Calculated properties

According to HSE06, a sheet of Na2TcI6 (R-3) (1 layer) (remark: doubtful: it includes the strain energy of another functional's geometry) has a formation energy from the elements of -0.6 eV per atom. At the r²SCAN+SOC level, the Pb2MgSe3 (10-10) surface (P-3m1) (film thickness 10.8 Å) shows a specific surface energy of 0.4 J m⁻². At the SOGGA level, CaSeO4 (Cmce) shows a calculated width of the largest electronic gap close to E_F of 3.528 eV and a calculated highest occupied to lowest unoccupied eigenvalue gap of 3.528 eV. At the HSE06 level, the (010) surface of In2Ga2STe5 (Cm) (6.2 Å film) (remark: doubtful: the cells may differ in a second way, such as a distortion that only some of them made, so their differences needn't come from the stated change) shows an electron affinity χ of 3.8 eV. According to PBEsol, Au5Ti3 (P4/mmm) has a N(E) within ~0.2 eV of E_F of 0.832 states/eV per atom, a spin polarization near E_F of -7.70 %, an elastic stiffness constant C11 of 180.1 GPa, an elastic stiffness constant C12 of 180.4 GPa, an elastic stiffness constant C13 of 137.8 GPa and an elastic stiffness constant C33 of 259.6 GPa. According to optB88-vdW, the AlZn2Au2 (110) surface (Cmc21) (film thickness 12.5 Å) has a N(E) within ~0.2 eV of E_F of 0.258 states/eV per atom. At the SevenNet-0 (machine-learned potential) level, a neutral Ge-on-P antisite in BaGeP2 (I-42d) (32-atom cell, from the pure elements) shows a defect formation enthalpy ΔH_f of 0.8 eV. According to r2SCAN, the TlCsTe (11-20) surface (P3m1) (film thickness 14.9 Å) has an electron affinity χ of 1.8 eV.